Calculated properties

WC run on TiVNi2Ge4 [I4/mmm] finished: density of electronic states g(E) within roughly 0.4 eV on either side of the Fermi level = 0.727 states/eV per atom
r2SCAN+D3(BJ) run on In₂GaAs₃ (100) surface [Cmc2₁, no. 36], t_film = 8.2 Å finished: VBM depth below vacuum = 5.28 eV
SOGGA run on Ti₃Nb₁₃ [Amm2, no. 38], Hf substitutional on Ti (HfTi) (next to 12 Nb and 2 Ti), 1 out of 6 finished: density of electronic states g(E) within roughly 0.4 eV on either side of the Fermi level = 1.475 states/eV per atom
r2SCAN+SOC run on 211 MAX phase Ta₂AlC finished: density of electronic states g(E) within roughly 0.4 eV on either side of the Fermi level = 0.290 states/eV per atom
GAM run on RbCl₂F [Cm, no. 8] finished: average electronic part of the relative permittivity = 2.331, long-wavelength refractive index n∞ averaged over polarisation directions = 1.527
r2SCAN+D3(BJ) run on VSn₂PtS₈ [Cm, no. 8], freestanding sheet, 1-layer-thick film finished: formation enthalpy = -0.58 eV per atom
optB88-vdW run on ScRh₂Ni [P4/mmm, no. 123], Cu substitutional on Ni (CuNi), 1 out of 8 finished: density of electronic states g(E) within roughly 0.4 eV on either side of the Fermi level = 1.060 states/eV per atom
DFT-PBEsol run on GdNbO₄ [C2/c, no. 15], Cd substitutional on Nb (CdNb), 1 out of 4 finished: cell length a = 7.235 Å, cell parameter along the b axis = 11.11 Å, lattice parameter c = 5.233 Å, average distance from the dopant site to its 4 nearest neighbors = 2.170 Å, lattice volume change on a per-atom basis = 1.815 %